We ran r2SCAN+rVV10 on acetylacetone (enol) adsorbed on α-cristobalite SiO2(101) with 4.9 NH2 per nm² (coverage 0.61 per nm², intact) (remark: the surface is metastable, as it has a lower form) and found that its q_ads (Bader, net) is 0.01 e and its vacuum level shift upon adsorption is -0.05 eV.
When Ba_Hf-W_Hf in monoclinic hafnium oxide (energetically preferred configuration in each charge state) is calculated with r²SCAN (remark: its two charges lie on unlike sites or axes; not checked against measurements), the (-/2-) thermodynamic transition level above the valence band edge is 3.32 eV, the ∂(ε(-1/-2) − E_VBM)/∂P is -1 meV/GPa and the ∂(E_CBM − ε(-1/-2))/∂P is 7 meV/GPa.